Calculated properties

We ran GGA-PBEsol on BaAlS2F in P4/mmm and found that its shear modulus (Hill average) is 56.52 GPa, its Young's modulus (Hill average) is 138.0 GPa, its elastic constant C11 is 149.9 GPa, its elastic constant C12 is 48.76 GPa, its elastic constant C13 is 52.93 GPa and its elastic constant C33 is 132.1 GPa.
We ran GGA-PBEsol on Ba2LaNbO6 in C2/m (+1.5% biaxial strain in the (010) plane) (remark: doubtful) and found that its hole mass (harmonic mean over directions) is 3.076 m_e.
We ran PBE+D3(BJ) on AlB$_5$N$_6$ in R32 and found that its hole mass (harmonic mean over directions) is 1.001 m_e.
We ran PET-OMat-S (machine-learned potential) on MnCoNi$_6$ in P4/mmm and found that its energy of formation is -0.05 eV/atom.
When MgCd$_2$Zn$_3$O$_6$ in P3m1 ((0001) in-plane biaxial strain of +1%) is calculated with PBE+D3(BJ) (remark: doubtful: the gap is so narrow that the bands may be inverted), the mean electron mass is 0.12 m_e.
When NaAgClBr in R3m (+3% biaxial strain in the (0001) plane) is calculated with PBE+D3, the lowest optical phonon at the zone centre (negative if imaginary) is 64.67 cm⁻¹.
We ran GLLB-SC on LiBaGaP2 in I-4m2 (-1% uniaxial strain along [001]) and found that its hole mass (harmonic mean over directions) is 0.321 m_e.
When 2H-SiGe (uniaxial [11-20] strain of -1.2%) is calculated with GFN1-xTB (tight binding), the energy relative to the unstrained cell is 1.167 meV/atom and the uniaxial stress, positive in tension is -1.350 GPa.
We ran PET-OMAD-S (machine-learned potential) on In2Al3N5 in R-3m (+2.4% biaxial strain in the (0001) plane) and found that its energy relative to the unstrained cell is 19.18 meV/atom and its mean in-plane stress, positive in tension is 12.19 GPa.
We ran vdW-DF-cx on MgSn$_5$O$_6$ in P4mm ((001) in-plane biaxial strain of +0.75%) and found that its hole mass (harmonic mean over directions) is 1.543 m_e.
We ran GGA-PBEsol on BiSbSTe$_2$ in Pm and found that its lattice constant a is 7.255 Å, its lattice constant b is 4.199 Å, its lattice constant c is 10.36 Å, its density is 6.724 g/cm³, its mean distance to the nearest neighbour is 2.828 Å and its β of the conventional cell is 104.7 °.
When SnIn$_2$Se$_4$ in I-4m2 is calculated with r2SCAN meta-GGA, the density of states within about 0.2 eV of the Fermi level is 0.213 states/eV per atom.
We ran PBE+D3(BJ) on InGaSSe in P-6m2 (-2% biaxial strain in the (0001) plane) and found that its energy relative to the unstrained cell is 6.671 meV/atom and its mean in-plane stress, positive in tension is -2.127 GPa.
We ran r2SCAN meta-GGA on ZnPtO3 in Cmcm (at 6 GPa) (remark: doubtful) and found that its hole mass (harmonic mean over directions) is 1.405 m_e.
In experiments on Ti2C (Fd-3m), a = 8.6 Å (ordered carbon vacancies, 33 at.% C). We ran GGA-PBEsol on cubic Ti$_2$C and found that its lattice constant a is 8.548 Å, its density is 4.583 g/cm³, its mean distance to the nearest neighbour is 2.088 Å, its shortest distance from C to its first shell of neighbours is 2.088 Å and its longest distance from C to its first shell of neighbours is 2.088 Å.
We ran GGA-PBEsol on a sheet of FeCoO4 (+2% biaxial strain in its plane) and found that its density of states within about 0.2 eV of the Fermi level is 0.627 states/eV per atom, its spin polarisation near the Fermi level is -79.96 %, its largest spin moment on one atom is 1.909 μB, its energy relative to the unstrained cell is 8.231 meV/atom and its mean in-plane stress, positive in tension is 2.901 N/m.